hexagonal Mn3Ge [No. 194], -0.75% uniaxial strain parallel to [0001] by r2SCAN meta-GGA -> lowest optical phonon at the zone centre (negative if imaginary) 113.8 cm⁻¹